DFT results

molybdenite (molybdenum(IV) sulfide) (P63/mmc, No. 194), vacancy–nitrogen defect pair (VS–NS), 2H polytype, at the measured lattice, charge 0, Cs but nearly C3v symmetry, atom: the defect's N, with 3 Mo as neighbours by r2SCAN meta-GGA -> on-site force constant along the stiffest axis (all other atoms fixed) 23.0 eV/Å², second-largest eigenvalue of the single-atom Hessian (all other atoms frozen) 22.5 eV/Å², lowest eigenvalue of the single-atom Hessian (all other atoms frozen) 9.15 eV/Å²